Calculated properties

Calculations on Cl at the S position (Cl_S) in TiHf2SSe5 in P3m1 (1 out of 4) with LDA yield a computed gap between filled and empty levels of 0.000 eV.

Calculations on a neutral S-site vacancy (V_S) (site 1 of 4) in Sn3HfS4Se4 in P3m1 (supercell size: 36 atoms) with DD-PBE0 yield a computed gap between filled and empty levels of 0.000 eV.

With r2SCAN, we obtain for a neutral P vacancy (site 2 of 3) in Al7P3As3Sb in Imm2 (28-atom cell) a computed gap between filled and empty levels of 0.000 eV.

With r2SCAN, we obtain for a neutral vanadium-site vacancy (v_V) (site 1 of 8) in CoIrV2Si2 in Pm (supercell size: 48 atoms) a computed gap between filled and empty levels of 0.052 eV.

With SCAN+rVV10, we obtain for Ti4AlN3 in P63/mmc a computed gap between filled and empty levels of 0.000 eV.

Calculations on a sheet of Ti2Hf3Se8Te2 with LDA yield a computed gap between filled and empty levels of 0.000 eV.

With PBEsol, we obtain for In5Ga3P4As4 in R3m (remark: doubtful: it relaxed to a cell whose proportions differ from the given one's by over 8%) a computed gap between filled and empty levels of 0.000 eV.

With HSE12s, we obtain for HfCu3Cs2F12 in R-3m (remark: not the ground state) a computed gap between filled and empty levels of 6.242 eV and a largest spin moment on one atom of 0.884 μB.

With HSE06, we obtain for vanadium(IV) oxyfluoride (VOF2) in Cc a computed gap between filled and empty levels of 3.362 eV and a largest spin moment on one atom of 0.808 μB.

Calculations on a neutral S-on-Te antisite defect (S_Te) in MoSTe in P-6m2 (supercell size: 54 atoms) with MS-B86bl yield a computed gap between filled and empty levels of 0.000 eV.

With mBEEF, we obtain for Rh3La7 in P63mc a computed gap between filled and empty levels of 0.000 eV.

With PBEsol, we obtain for N at the S position (N_S) (site 2 of 3) in Pb2SSe in Pm (1 out of 6) a computed gap between filled and empty levels of 0.000 eV.

With PBEsol, we obtain for In4Cu3AgTe8 in P1 a computed gap between filled and empty levels of 0.034 eV.

With rSCAN, we obtain for Si at the B position (Si_B) in CsB3H3 in Fm-3m (1 out of 24) (remark: doubtful: the cell's symmetry or starting geometry may have kept it from a lower structure) a computed gap between filled and empty levels of 0.000 eV.

With M06-SX, we obtain for a neutral La-site vacancy (V_La) (next to 3 F) in La2Se2HF in P-6m2 (supercell size: 24 atoms) a computed gap between filled and empty levels of 0.000 eV.

Calculations on Se at the Br position (Se_Br) (site 2 of 5) in Hf2CsBr9 in P2/c (1 out of 36) with DD-PBE0 yield a computed gap between filled and empty levels of 3.227 eV, a net spin moment of the cell of 1 μB and a largest spin moment on one atom of 0.536 μB.